Computed values

Within r²SCAN+rVV10, Sn$_3$As in Pmm2, orthorhombic is found to have a volume of 26.4 Å³/atom.

K$_3$CuGe$_4$ in Pmmn, orthorhombic was studied in DFT-r2SCAN, where its volume equals 29.2 Å³/atom.

Ba$_3$PbZr$_2$O$_9$ in P$\bar{3}$m1, trigonal was studied in DFT-r2SCAN, where its volume equals 15.1 Å³/atom.

Ba$_3$Zn$_2$Sn$_2$ in C2/m, monoclinic was studied in DFT-r2SCAN, where its volume equals 35.1 Å³/atom.

La$_2$Au$_4$Zn$_3$Al in P$\bar{4}$m2, tetragonal was studied in DFT-r2SCAN, where its volume equals 20.7 Å³/atom.

Within DFT-r2SCAN, Ba$_3$CaAg$_2$ in C2/m, monoclinic is found to have a volume of 43.7 Å³/atom.

Within r²SCAN+rVV10, C$_{18}$H$_{16}$N$_2$O$_2$ in P$\bar{1}$, triclinic is found to have a volume of 9.2 Å³/atom.

Within DFT-r2SCAN, CaCd$_2$ in Imma, orthorhombic is found to have a volume of 26.1 Å³/atom.

Fe7Ir in I4/mmm was studied in DFT-r2SCAN, where its volume equals 12.2 Å³/atom.

Within r²SCAN+rVV10, CdH$_2$Cl$_2$ in C2/m, monoclinic is found to have a volume of 20.5 Å³/atom.

Within r²SCAN+rVV10, Ta$_3$S$_8$Br$_6$ in P$\bar{1}$, triclinic is found to have a volume of 25.9 Å³/atom.

Within DFT-r2SCAN, Sr$_2$AuZnN in P2$_1$/m, monoclinic is found to have a volume of 23.4 Å³/atom.

Within DFT-r2SCAN, La$_6$Si$_2$C in P2$_1$/c, monoclinic is found to have a volume of 30.2 Å³/atom.

Within DFT-r2SCAN, EuRh3Ge7 in R-3c is found to have a volume of 17.0 Å³/atom.

Within DFT-r2SCAN, Rb$_2$KHgF$_5$ in Immm, orthorhombic is found to have a volume of 20.8 Å³/atom.

ErBiCl$_6$ in C2, monoclinic was studied in r²SCAN+rVV10, where its volume equals 30.0 Å³/atom.

Within DFT-r2SCAN, Ni$_5$SiB in P4/mmm, tetragonal is found to have a volume of 9.9 Å³/atom.

YMg$_3$Pt$_2$ in C2/m, monoclinic was studied in DFT-r2SCAN, where its volume equals 20.6 Å³/atom.

Within DFT-r2SCAN, Y$_3$Zn$_4$Sn$_4$ in Immm, orthorhombic is found to have a volume of 22.7 Å³/atom.

Ca$_2$MnIr$_3$Ga$_4$ in P$\bar{4}$m2, tetragonal was studied in DFT-r2SCAN, where its volume equals 18.2 Å³/atom.

Within r²SCAN+rVV10, CsPbInBr4 in I4mm is found to have a volume of 41.7 Å³/atom.

Within r²SCAN+U, triclinic CsPuBr2Cl6 in P-1 is found to have a volume of 35.9 Å³/atom.

Ni$_6$RhZn$_2$ in C2/m, monoclinic was studied in DFT-r2SCAN, where its volume equals 11.4 Å³/atom.

Within r²SCAN+rVV10, CsNaPtCl$_6$ in P312, trigonal is found to have a volume of 32.2 Å³/atom.